{"formula": "α-cristobalite SiO2(101) with 4.9 single silanols per nm²", "case": "band of the Si-O stretch of OH bonded to Hf and Si (one mode per cell) at the reacting site after the step O-HfCl3* + iPrOH → O-HfCl2(OiPr)* + HCl (earlier: HfCl4 binds at O-H and loses Cl as HCl), 1.6 nm² cell", "xc": "rev-vdW-DF2", "remark": "such values missed their lab check in r2SCAN+rVV10; the product may have lower forms", "harmonic frequency ω [cm^-1]": 813}
{"formula": "amorphous InGaZnO4 slab bearing 6.9 OH per square nanometer of surface", "case": "band of the bend of OH bonded to Ga and In (one mode per cell) at the reacting site after the step O-H* + Si2Cl6 → O-Si(SiCl3)Cl2* + HCl (SiCl3 = trichlorosilyl), 1.2 nm² per periodic cell", "xc": "r2SCAN+rVV10", "remark": "such values missed their lab check in r2SCAN+rVV10; one small patch, and a learned potential made the glass; the product may have lower forms", "harmonic frequency ω [cm^-1]": 991, "harmonic wavenumber after deuteration (H → D) [cm^-1]": 742}
{"formula": "amorphous Si3N4 with 4.3 NH2 and 4.3 NH per nm²", "case": "band of the rock of NH2 bonded to Si (mixed with the motion of the slab's own bonds; the higher in wavenumber of 2 such; one mode per cell) at the reacting site before the step N-H* + HfCl4 → N-HfCl3* + HCl, 1.2 nm² cell", "xc": "r2SCAN+rVV10", "remark": "such values missed their lab check in r2SCAN+rVV10; one small patch, and a learned potential made the glass", "harmonic frequency ω [cm^-1]": 951, "harmonic wavenumber after deuteration (H → D) [cm^-1]": 729}
{"formula": "alpha-Al2O3", "sg": "R-3c, rhombohedral", "case": "C_{O}–N_{O}, charge +2, C1 symmetry, local vibrational mode: the 2nd highest of 2", "xc": "PBEsol at r2SCAN's lattice", "remark": "its lab check passed, but had no case like this; may lie within the host's longitudinal optical band", "harmonic frequency ω [cm^-1]": 885}
{"formula": "HfO2(-111) (monoclinic, hydroxylated, terminal OH 2.3/nm², bridging OH 2.3/nm²)", "case": "band of the O-H stretch of OH bonded to Hf (one mode per cell) at the reacting site before the step O-H* + TaCl5 → O-TaCl4* + HCl, 1.3 nm² per periodic cell", "xc": "PBEsol", "remark": "such values missed their lab check in r2SCAN+rVV10", "harmonic frequency ω [cm^-1]": 3704}
{"formula": "Ru(0001)-(2×2)-O (hcp hollow, 1/4 ML)", "case": "band of the symmetric Ru-O stretch of O bonded to Mo and two Ru (one mode per cell) at the reacting site after the step MoO2Cl2 → MoO2Cl* + Cl*, 1.0 nm² per periodic cell", "xc": "PBEsol", "remark": "such values missed their lab check in r2SCAN+rVV10; the product may have lower forms", "harmonic frequency ω [cm^-1]": 429}
{"formula": "hexagonal La2O3", "sg": "P-3m1", "case": "Si on La's site next to a vacancy of O, charge +3, at a 4-fold site of O, 6-fold site of O and a 4-fold site of O, C1 symmetry, local vibrational mode: the 3rd highest of 4, mainly a stretch of O-Si", "xc": "RPBE at r2SCAN's lattice", "remark": "its lab check passed, but had no case like this", "harmonic frequency ω [cm^-1]": 758}
{"formula": "H-terminated Si(110) (apart from the reaction site)", "case": "gain peak (mostly the Ge-H stretch of GeH3 bonded to Si; the lower in wavenumber of 2 such) in the infrared difference spectrum (after less before, reacting groups only, field normal to the surface, 20 cm-1 line width) of the step Ge2H6(g) → GeH3* + GeH3* (at two top atoms that face each other across a trough (bare Si and bare Si)), 1.3 nm² per periodic cell", "xc": "r2SCAN+rVV10", "remark": "the product may have lower forms", "harmonic frequency ω [cm^-1]": 2121}
{"formula": "4H-SiC", "case": "B_{Si}–Sc_{Si}, 4H polytype, charge -1, Cs symmetry, local vibrational mode: the 3rd highest of 4, in a phonon gap", "xc": "RPBE at r2SCAN's lattice", "remark": "its lab check passed, but had no case like this", "harmonic frequency ω [cm^-1]": 710}
{"formula": "GaN", "case": "P_{N}–V_{Ga}, charge -3, Cs symmetry, local vibrational mode: the 2nd highest of 3, in a phonon gap", "xc": "HSE06 at r2SCAN's lattice", "remark": "its lab check passed, but had no case like this", "harmonic frequency ω [cm^-1]": 426}
{"formula": "(110) face of zinc-blende ZnS covered with one H2S per outermost zinc atom, with one in three molecules dissociated into SH and H", "case": "band of the umbrella of CH3 bonded to Si (3 modes per cell) at the reacting site after the step S-H* + SiMe3(NMe2) → S-SiMe3* + HNMe2, 1.2 nm² per periodic cell", "xc": "PBEsol", "remark": "the product may have lower forms", "intensity-weighted band center in the harmonic approximation [cm^-1]": 1209}
{"formula": "monoclinic ZrO2", "sg": "P21/c, monoclinic", "case": "C_{O}–Mg_{Zr}, charge 0, at a 3-fold site of O, C1 symmetry, local vibrational mode: the only one, mainly a stretch of O-C", "xc": "PBEsol at r2SCAN's lattice", "remark": "its lab check passed, but had no case like this", "harmonic frequency ω [cm^-1]": 1255}
{"formula": "clean p(2×2)-reconstructed Ge(100) surface with asymmetric dimers", "case": "band of the Mo-Ge stretch of Ge bonded to three Ge and Mo (mixed with the motion of the slab's own bonds; one mode per cell) at the reacting site after the step MoO2Cl* → MoO2* + Cl* (earlier: MoO2Cl2 dissociates at its bond to Cl), 1.3 nm² per periodic cell", "xc": "r2SCAN+rVV10", "remark": "the product may have lower forms", "harmonic frequency ω [cm^-1]": 320}
{"formula": "AlN(10-10) slab with a single H adsorbed on every top-layer N and a single NH2 on every top-layer Al", "case": "band of the Hf-N stretch of N bonded to two C and Hf (mixed with the rock of CH3 bonded to N; rock of CH3 bonded to C; one mode per cell) at the reacting site after the step N-H* + Hf(NEtMe)4 → N-Hf(NEtMe)3* + HNEtMe, 0.9 nm² per periodic cell", "xc": "r2SCAN+rVV10", "remark": "noisy force constants; the product may have lower forms", "harmonic frequency ω [cm^-1]": 558, "harmonic wavenumber after deuteration (H → D) [cm^-1]": 482}
{"formula": "bare Cu(111) surface", "case": "band of the antisymmetric N-C stretch of CH3 bonded to N (mixed with the rock of CH3 bonded to N; the higher in wavenumber of 2 such; one mode per cell) at the reacting site after the step SiMe3(NMe2) → SiMe3* + NMe2*, 0.9 nm² per periodic cell", "xc": "r2SCAN+rVV10", "remark": "such values missed their lab check in r2SCAN+rVV10; the product may have lower forms", "harmonic frequency ω [cm^-1]": 1131}